[BLYP] HfO₈TiW₂ (P2/m): calculated bandgap energy = 0.00 eV
[PBEsol] MgAu (Pm-3m), on the lattice of LiAu: density of states within about 0.2 eV of the Fermi energy = 0.242 states/eV per atom